Computed values

rhombohedral ordered CdSe0.4Te0.6 (space group R3m), applied [1-100]–[11-20] shear of +3.38%; DFT-PBE; strain energy 1.903 meV/atom; shearing stress (τ) 0.534 GPa
wurtzite AlP (space group P63mc), +3% uniaxial strain along [1-100], other dimensions held; PET-OMat-S+D3(BJ) (machine-learned potential); strain energy 8.550 meV/atom; uniaxial stress (+ tensile, − compressive) 4.494 GPa
trigonal Ag7In3 (space group P3m1), biaxial ε_∥ = -0.75%, (0001) plane; PBE+D3(BJ) (remark: doubtful); strain energy 1.062 meV/atom
rhombohedral Mg2TiGeO6 (space group R3), +1.5% biaxial strain parallel to (0001), zero out-of-plane strain; rigid-ion Morse (force field); strain energy 6.734 meV/atom; avg. in-plane stress (+ = tension) 6.775 GPa
layered LiCoO2 (space group R-3m), -1.5% biaxial strain in the (11-20) plane, other dimensions held; BLYP; strain energy 3.963 meV/atom; avg. in-plane stress (+ = tension) -5.150 GPa
macedonite (lead titanate), -0.5% axial strain in the [001] direction; DFT-PBEsol; strain energy 0.092 meV/atom; uniaxial stress (+ tensile, − compressive) -0.120 GPa
trigonal ordered In0.5Ga0.5S0.25Se0.75 (space group P3m1), uniaxial strain ∥ [11-20]: -3%, transverse dimensions constant; DFT-HSE06 (remark: doubtful: it includes the strain energy of another functional's geometry); strain energy 12.71 meV/atom
In3GaS6 (space group R3), +1.5% uniaxial strain along [11-20]; PET-OMAD-S+D3(BJ) (machine-learned potential); strain energy 1.250 meV/atom; uniaxial stress (+ tensile, − compressive) 1.310 GPa